DFT results

## Ru(CH2CHCH2)2(cod) adsorbed on Ru(0001) precovered with 1.9 CH2CHCH2 per nm², 1.59 nm² cell, cod: 1,5-cyclooctadiene
r²SCAN+rVV10//rev-vdW-DF2 results
remark: the same calculation in rev-vdW-DF2 missed its lab check on clean surfaces
adsorbate binding energy (negative = attractive): -1.61 eV

## WCl5 on an isolated monolayer of WS2, 0.72 intact molecules per nm²
ωB97M-V//r²SCAN+rVV10 results
remark: not checked against measurements
electronic adsorption energy ΔE_ads, exothermic negative: -0.56 eV

## octafluorocyclobutane adsorbed on fluorinated anatase TiO2(101), with 5.2 terminal F and 5.2 bridging F per nm², 0.86 intact molecules per nm²
rev-vdW-DF2//r²SCAN+rVV10 results
remark: not checked against measurements
electronic adsorption energy ΔE_ads, exothermic negative: -0.23 eV

## C2H4 adsorbed on fluorinated monoclinic ZrO2(-111), with 18.0 F per nm², coverage 0.75 per nm², intact
HSE06-D3//r²SCAN+rVV10 results
remark: not checked against measurements; the surface is metastable, as it has a lower form
electronic adsorption energy ΔE_ads, exothermic negative: -0.50 eV

## EtSH adsorbed on Ge(111), with one Cl on each top Ge atom, 0.80 intact molecules per nm²
RPBE-D3//r²SCAN+rVV10 results
remark: not checked against measurements
electronic adsorption energy ΔE_ads, exothermic negative: -0.26 eV

## SiH3(NMe2) adsorbed on GaAs(110), with one OH on each top Ga and one H on each top As, coverage 0.74 per nm², intact
rev-vdW-DF2//r²SCAN+rVV10 results
remark: not checked against measurements; the surface is metastable, as it has a lower form; a bond of the surface opens
electronic adsorption energy ΔE_ads, exothermic negative: -0.64 eV

## pyridine adsorbed on a free monolayer of MoSe2, 0.66 intact molecules per nm²
rev-vdW-DF2//r²SCAN+rVV10 results
remark: not checked against measurements
electronic adsorption energy ΔE_ads, exothermic negative: -0.42 eV

## C2H4 adsorbed on a bare Cu2O(111) slab, 0.81 intact molecules per nm²
ωB97M-V//r²SCAN+rVV10 results
electronic adsorption energy ΔE_ads, exothermic negative: -1.31 eV

## atomic F adsorbed on Ru/Si-terminated CsCl-type RuSi(110) precovered with 4.1 F per nm², 0.97 nm² cell
r²SCAN+rVV10//rev-vdW-DF2 results
remark: the same calculation in rev-vdW-DF2 missed its lab check on clean surfaces
adsorbate binding energy (negative = attractive): -4.35 eV
ΔΔE_ads vs. clean surface (positive = weaker binding): 0.16 eV

## O2 adsorbed on Ir(211) precovered with 1.8 CH2CHCH2 per nm², 1.09 nm² cell
r²SCAN+rVV10//rev-vdW-DF2 results
remark: the same calculation in rev-vdW-DF2 missed its lab check on clean surfaces
adsorbate binding energy (negative = attractive): -2.54 eV

## cyclo[CH2CH2CH2CH2CH2] adsorbed on Si-terminated HfSi(210) (axes b < c < a)
r²SCAN+rVV10//rev-vdW-DF2 results
remark: the same calculation in rev-vdW-DF2 missed its lab check
adsorbate binding energy (negative = attractive): -0.67 eV
ΔE_form (ref. CH4(g) and H2(g)): 3.26 eV

## acetylacetone (enol) adsorbed on GaN(0001), with three Cl for every four top Ga atoms, coverage 0.95 per nm², intact
rev-vdW-DF2//r²SCAN+rVV10 results
remark: not checked against measurements; the slab has an unscreened polarization field
electronic adsorption energy ΔE_ads, exothermic negative: -0.43 eV

## Si3H8 adsorbed on Ni/Si-terminated NiSi(111) precovered with 2.6 PF3 per nm², 1.16 nm² cell
RPBE//rev-vdW-DF2 results
remark: the same calculation in rev-vdW-DF2 missed its lab check on clean surfaces; an adsorbed state may be short-lived
adsorbate binding energy (negative = attractive): 0.63 eV
ΔΔE_ads vs. clean surface (positive = weaker binding): 0.36 eV

## Al(CH3CH(CH2)CH3)3 on Al-terminated NiAl(100)
optB88-vdW//rev-vdW-DF2 results
remark: the same calculation in rev-vdW-DF2 missed its lab check; some starts fell apart, so it may be short-lived
adsorbate binding energy (negative = attractive): -1.93 eV
formation energy relative to Al(s), CH4(g) and H2(g): 5.64 eV

## adsorbed CO2 on fluorinated bixbyite-phase In2O3(111) with a bridging F density of 3.4 nm⁻², 0.56 intact molecules per nm²
ωB97M-V//r²SCAN+rVV10 results
remark: not checked against measurements; a bond of the surface opens
electronic adsorption energy ΔE_ads, exothermic negative: -0.54 eV

## OH adsorbed on a bare GaSb(110) slab, 0.63 intact molecules per nm²
ωB97M-V//r²SCAN+rVV10 results
remark: the same calculation in r2SCAN+rVV10 missed its lab check
electronic adsorption energy ΔE_ads, exothermic negative: -2.73 eV

## Cu(hfac)(cod) adsorbed on Al-terminated θ-CuAl2(001) precovered with 1.6 CH3CH(CH2)CH3 per nm², 1.83 nm² cell, cod: 1,5-cyclooctadiene, hfac: hexafluoroacetylacetonate
r²SCAN+rVV10//rev-vdW-DF2 results
remark: the same calculation in rev-vdW-DF2 missed its lab check on clean surfaces; the surface itself rearranges; an adsorbed state may be short-lived; it may split as it lands; the layer has a lower arrangement that the search missed
adsorbate binding energy (negative = attractive): -3.82 eV

## adsorbed Cl atom on the Si-terminated CoSi2(111) surface precovered with 5.4 N atoms/nm², simulation cell of 1.12 nm² in the surface plane
rev-vdW-DF2 results
remark: this method missed its lab check on clean surfaces; the surface itself rearranges; the layer rearranges into a lower form than its reference; may include a further rebuilding of the surface; the layer is metastable
adsorbate binding energy (negative = attractive): -3.32 eV
ΔΔE_ads vs. clean surface (positive = weaker binding): -0.10 eV

## adsorbed Si2H6 on the silicon-terminated (110) surface of Mo3Si already bearing 3.7 N(CH3)2 per square nanometer, simulation cell of 1.35 nm² in the surface plane
optB88-vdW//rev-vdW-DF2 results
remark: the same calculation in rev-vdW-DF2 missed its lab check on clean surfaces; the layer rearranges into a higher form than its reference, and a lower one may exist; an adsorbate has partly split; an adsorbed state may be short-lived; the search may have missed a lower arrangement of the layer
adsorbate binding energy (negative = attractive): -1.40 eV
ΔΔE_ads vs. clean surface (positive = weaker binding): 0.13 eV

## SiH3(NMe2) adsorbed on bare Si(111), with adatoms and rest atoms (2×2), coverage 0.65 per nm², intact
ωB97M-V//r²SCAN+rVV10 results
remark: the same calculation in r2SCAN+rVV10 missed its lab check; at best metastable, as a reacted form is lower in r2SCAN+rVV10
electronic adsorption energy ΔE_ads, exothermic negative: -1.50 eV

## SiF3CH3* on Pt(111)
rev-vdW-DF2 results
remark: this method missed its lab check
adsorbate binding energy (negative = attractive): -0.31 eV
formation energy with CH4(g), SiH4(g), HF(g) and H2(g) as reference species: -4.17 eV

## CoCp(CO)2 adsorbed on hydroxylated wurtzite ZnO(0001), with 5.6 bridging OH per nm², 0.92 intact molecules per nm²
RPBE-D3//r²SCAN+rVV10 results
remark: not checked against measurements; the slab has an unscreened polarization field; a bond of the surface opens
electronic adsorption energy ΔE_ads, exothermic negative: -1.56 eV

## AlH3(N(CH3)3) on Ni2Al3(10-11), Al termination
r²SCAN+rVV10//rev-vdW-DF2 results
remark: the same calculation in rev-vdW-DF2 missed its lab check
adsorbate binding energy (negative = attractive): -2.41 eV
energy of formation from Al(s), CH4(g), NH3(g) and H2(g): 0.52 eV

## SiF2 adsorbed on a Si-terminated ZrSi2(021) slab (axes c < a < b)
r²SCAN+rVV10//rev-vdW-DF2 results
remark: the same calculation in rev-vdW-DF2 missed its lab check
adsorbate binding energy (negative = attractive): -2.57 eV
E_form (ref. HF(g), SiH4(g), H2(g)): -3.42 eV